Calculated properties

r2SCAN+rVV10 run on RhBrCl2 [C2/m] finished: average Rh Bader charge = 0.91 e, average Br Bader charge = -0.19 e, average Cl Bader charge = -0.36 e